Pd2Al3 (P-3m1) (D513 structure, in tension along [10-10], other stresses relaxed) was studied in RPBE, where its tensile Cauchy stress σ at a strain of 1% equals 1.53 GPa, its tensile Cauchy stress σ at a strain of 2.5% equals 3.56 GPa, its tensile Cauchy stress σ at a strain of 5% equals 6.39 GPa, its tensile Cauchy stress σ at a strain of 7.5% equals 8.68 GPa, its tensile Cauchy stress σ at a strain of 10% equals 10.3 GPa and its tensile Cauchy stress σ at a strain of 12.5% equals 11.5 GPa.
Within r2SCAN+rVV10, MoS<sub>2</sub> (P6<sub>3</sub>/mmc, no. 194) (2H, uniaxial tensile stress along [10-10]) is found to have a tensile Cauchy stress σ at a strain of 30% of 25.0 GPa.
SiC (F-43m, no. 216) ([211] tensile deformation with full transverse and shear relaxation) was studied in RPBE, where its tensile Cauchy stress σ at a strain of 1% equals 4.37 GPa, its tensile Cauchy stress σ at a strain of 2.5% equals 10.7 GPa, its tensile Cauchy stress σ at a strain of 5% equals 20.4 GPa, its tensile Cauchy stress σ at a strain of 7.5% equals 29.1 GPa, its tensile Cauchy stress σ at a strain of 10% equals 36.3 GPa and its tensile Cauchy stress σ at a strain of 12.5% equals 41.8 GPa.
Ordered Sb-for-P substitution (1 per 8 P sites) in InP (F-43m, no. 216) (neutral In<sub>8</sub>P<sub>7</sub>Sb supercell, space group F-43m, uniaxial tension along [111], all other stress components relaxed) was studied in GGA-PBEsol, where its tensile Cauchy stress σ at a strain of 1% equals 0.97 GPa, its tensile Cauchy stress σ at a strain of 2.5% equals 2.44 GPa, its tensile Cauchy stress σ at a strain of 5% equals 4.80 GPa, its tensile Cauchy stress σ at a strain of 7.5% equals 6.95 GPa, its tensile Cauchy stress σ at a strain of 10% equals 8.84 GPa and its tensile Cauchy stress σ at a strain of 12.5% equals 10.3 GPa.
Within RPBE, LiF (Fm-3m, no. 225) ([111] tensile deformation with full transverse and shear relaxation) (remark: past the first instability in r2SCAN) is found to have a tensile Cauchy stress σ at a strain of 17.5% of 19.1 GPa, a tensile Cauchy stress σ at a strain of 20% of 21.0 GPa, a tensile Cauchy stress σ at a strain of 22.5% of 22.8 GPa, a tensile Cauchy stress σ at a strain of 25% of 24.3 GPa, a tensile Cauchy stress σ at a strain of 27.5% of 25.7 GPa and a tensile Cauchy stress σ at a strain of 30% of 26.8 GPa.
Mo<sub>3</sub>Si (Pm-3n, no. 223) (Cr<sub>3</sub>Si-type, uniaxial tension along [110], other stress components relaxed) was studied in GGA-PBEsol, where its tensile Cauchy stress σ at a strain of 1% equals 3.20 GPa, its tensile Cauchy stress σ at a strain of 2.5% equals 7.66 GPa, its tensile Cauchy stress σ at a strain of 5% equals 14.3 GPa, its tensile Cauchy stress σ at a strain of 7.5% equals 19.9 GPa, its tensile Cauchy stress σ at a strain of 10% equals 24.2 GPa and its tensile Cauchy stress σ at a strain of 12.5% equals 27.2 GPa.
Ordered Pt-for-W substitution (1 per 16 W sites) in W (Im-3m, no. 229) (neutral W<sub>15</sub>Pt supercell, space group Pm-3m, uniaxial tension along [100], transverse stresses relaxed) was studied in r2SCAN meta-GGA, where its tensile Cauchy stress σ at a strain of 15% equals 23.3 GPa, its tensile Cauchy stress σ at a strain of 16.2% equals 23.2 GPa and its tensile Cauchy stress σ at a strain of 17.5% equals 21.9 GPa.
NbN (Fm-3m, no. 225) ([211] tensile deformation with full transverse and shear relaxation) was studied in RPBE (remark: in r2SCAN the structure is unstable, or nearly so, even before it's strained), where its tensile Cauchy stress σ at a strain of 1% equals 2.11 GPa, its tensile Cauchy stress σ at a strain of 2.5% equals 5.46 GPa, its tensile Cauchy stress σ at a strain of 5% equals 10.9 GPa, its tensile Cauchy stress σ at a strain of 7.5% equals 15.2 GPa, its tensile Cauchy stress σ at a strain of 10% equals 17.4 GPa and its tensile Cauchy stress σ at a strain of 12.5% equals 19.9 GPa.
BeSe (F-43m) (in tension along [110], other stresses relaxed) was studied in r2SCAN meta-GGA, where its tensile Cauchy stress σ at a strain of 30% equals 15.2 GPa.
Within r2SCAN meta-GGA, ZnS (F-43m, no. 216) ([110] tensile deformation with full transverse and shear relaxation) is found to have a tensile Cauchy stress σ at a strain of 15% of 10.2 GPa, a tensile Cauchy stress σ at a strain of 17.5% of 10.9 GPa, a tensile Cauchy stress σ at a strain of 20% of 11.5 GPa, a tensile Cauchy stress σ at a strain of 22.5% of 11.7 GPa, a tensile Cauchy stress σ at a strain of 25% of 11.8 GPa and a tensile Cauchy stress σ at a strain of 27.5% of 11.9 GPa.
Ordered Sn-for-Ga substitution (1 per 8 Ga sites) in GaAs (F-43m, no. 216) (neutral Ga<sub>7</sub>SnAs<sub>8</sub> supercell, space group F-43m, uniaxial tension along [111], all other stress components relaxed) was studied in GGA-PBEsol, where its tensile Cauchy stress σ at a strain of 15% equals 10.7 GPa, its tensile Cauchy stress σ at a strain of 17.5% equals 11.0 GPa, its tensile Cauchy stress σ at a strain of 18.8% equals 10.9 GPa and its tensile Cauchy stress σ at a strain of 20% equals 10.5 GPa.
Ordered Pt-for-Cu substitution (1 per 16 Cu sites) in Cu (Fm-3m, no. 225) (neutral Cu<sub>15</sub>Pt cell with Im-3m symmetry, [110] tension, lateral contraction and shears free to relax) was studied in GGA-PBEsol, where its tensile Cauchy stress σ at a strain of 10% equals 5.11 GPa.
Al<sub>3</sub>Sc (Pm-3m, no. 221) (L12 structure, tension along [111] at a constant pressure of 4 GPa, other stresses relaxed, stress and strain taken relative to the hydrostatic state) was studied in r2SCAN meta-GGA, where its tensile Cauchy stress σ at a strain of 1% equals 2.22 GPa, its tensile Cauchy stress σ at a strain of 2.5% equals 5.21 GPa, its tensile Cauchy stress σ at a strain of 5% equals 9.47 GPa, its tensile Cauchy stress σ at a strain of 7.5% equals 12.9 GPa, its tensile Cauchy stress σ at a strain of 10% equals 15.7 GPa and its tensile Cauchy stress σ at a strain of 12.5% equals 18.0 GPa.
MoSi2 (P6222) (C40 structure, in tension along [2-1-10], other stresses relaxed) was studied in r2SCAN meta-GGA (remark: treated as a metal, though r2SCAN gives it a small gap), where its tensile Cauchy stress σ at a strain of 1% equals 3.86 GPa, its tensile Cauchy stress σ at a strain of 2.5% equals 9.15 GPa, its tensile Cauchy stress σ at a strain of 5% equals 16.4 GPa, its tensile Cauchy stress σ at a strain of 7.5% equals 22.3 GPa, its tensile Cauchy stress σ at a strain of 10% equals 26.7 GPa and its tensile Cauchy stress σ at a strain of 12.5% equals 29.8 GPa.
Within r2SCAN meta-GGA, IrSi (Pnma, no. 62) (MnP-type, b < a < c, uniaxial tension along [100], all other stress components relaxed) is found to have a tensile Cauchy stress σ at a strain of 1% of 3.84 GPa, a tensile Cauchy stress σ at a strain of 2.5% of 9.18 GPa, a tensile Cauchy stress σ at a strain of 3.8% of 13.1 GPa, a tensile Cauchy stress σ at a strain of 4.4% of 15.0 GPa, a tensile Cauchy stress σ at a strain of 5% of 16.7 GPa and a tensile Cauchy stress σ at a strain of 5.6% of 18.1 GPa.
MgAl<sub>2</sub>O<sub>4</sub> (Fd-3m, no. 227) (spinel, [110] tension, all other stress components relaxed) was studied in r2SCAN meta-GGA (remark: past the first instability in r2SCAN), where its tensile Cauchy stress σ at a strain of 17.5% equals 25.9 GPa, its tensile Cauchy stress σ at a strain of 20% equals 27.9 GPa, its tensile Cauchy stress σ at a strain of 22.5% equals 29.4 GPa, its tensile Cauchy stress σ at a strain of 25% equals 30.8 GPa, its tensile Cauchy stress σ at a strain of 27.5% equals 32.0 GPa and its tensile Cauchy stress σ at a strain of 30% equals 32.5 GPa.
CdS (P6<sub>3</sub>mc, no. 186) (wurtzite, uniaxial tension along [2-1-10], all other stress components relaxed) was studied in r2SCAN meta-GGA, where its tensile Cauchy stress σ at a strain of 1% equals 0.48 GPa, its tensile Cauchy stress σ at a strain of 2.5% equals 1.20 GPa, its tensile Cauchy stress σ at a strain of 5% equals 2.29 GPa, its tensile Cauchy stress σ at a strain of 7.5% equals 3.27 GPa, its tensile Cauchy stress σ at a strain of 10% equals 4.19 GPa and its tensile Cauchy stress σ at a strain of 12.5% equals 4.98 GPa.